r2SCAN+rVV10 run on CuInP2S6-type monolayer of CuBiP2Se6, uniform polarization reversal at fixed lattice, starting with the dipole pointing up, s is the path length over all atoms (remark: not checked against measurements) finished: upward off-centering of the mobile cation from the layer center at s = 0.33 Å = 1.02 Å, upward off-centering of the mobile cation from the layer center at s = 0.71 Å = 0.74 Å, upward off-centering of the mobile cation from the layer center at s = 1.01 Å = 0.54 Å, upward off-centering of the mobile cation from the layer center at s = 1.29 Å = 0.40 Å, upward off-centering of the mobile cation from the layer center at s = 1.79 Å = 0.16 Å, upward off-centering of the mobile cation from the layer center at s = 2.13 Å = 0.00 Å